perovskite SrZrO3:Bi,Na (1 Bi_Sr + 1 Na_Sr per 8 f.u.) (minimum-energy configuration among those sampled, fully optimized, P1 symmetry, a ≤ b ≤ c in pseudocubic notation) was studied in PBEsol (remark: not checked against measurements; functionals give different space groups; includes local shifts around the defects), where its mean Zr polar displacement along the a axis equals 0.020 Å, its mean polar off-centring of zirconium along the b axis equals 0.022 Å and its mean Zr polar displacement along the c axis equals 0.021 Å. perovskite SrZrO3 with 2 Nb for Zr and 1 Sr vacancy in 8 formula units (lowest arrangement found, stress-free, space group P1, pseudocubic axes a ≤ b ≤ c) was studied in PBEsol (remark: not checked against measurements; includes local shifts around the defects), where its mean Zr polar displacement along the a axis equals 0.005 Å, its mean polar off-centring of zirconium along the b axis equals 0.010 Å and its mean Zr polar displacement along the c axis equals 0.030 Å. Si-substituted perovskite BaZrO3 (1 Si on Zr sites per 8 formula units) (stress-relaxed, space-group P1, pseudocubic cell edges a ≤ b ≤ c) was studied in LDA (remark: not checked against measurements; functionals disagree on how polar it is; includes local shifts around the defects), where its mean Zr polar displacement along the a axis equals 0.003 Å, its mean polar off-centring of zirconium along the b axis equals 0.000 Å, its mean Zr polar displacement along the c axis equals 0.002 Å and its polarization P from ionic displacements and formal charges equals 0.5 μC/cm². Within r²SCAN+rVV10, C-substituted perovskite BaZrO3 (1 C on Zr sites per 8 formula units) (R3m, stress-free, axes apc ≤ bpc ≤ cpc) (remark: not checked against measurements; its symmetry isn't settled; includes local shifts around the defects) is found to have a mean Zr polar displacement along the a axis of 0.051 Å, a mean polar off-centring of zirconium along the b axis of 0.051 Å and a mean Zr polar displacement along the c axis of 0.051 Å.